DFT results

compound & space group & theory & remark & hole mass (harmonic mean over directions) [m_e] \\
\hline
Sr₂ZrTiO₆ & C2/m & DFT-PBEsol & doubtful & 2.086 \\